| Compound | Symmetry | Functional | Remark | Formation energy [eV per atom] |
|---|---|---|---|---|
| SnPbGe3Si3 | Pm | HSE06 | - | 0.2 |
| MoPtGe | #11 | BEEF-vdW | - | -0.1 |
| WNbGe2 | #187 | r2SCAN+SOC | - | 0.0 |
| Ga3AsS2 | Immm | revTPSS | doubtful: it includes the strain energy of another functional's geometry | -0.3 |
| MgPt6Cu | Fm-3m | PBEsol | - | -0.3 |
| ZrCoNiSi2 | #119 | MS-PBEl | - | -0.8 |
| Ag3Au2Sn | #5 | AM05 | - | -0.1 |
| SrMgZnSi2 | I-4m2 | HSE06 | - | -0.3 |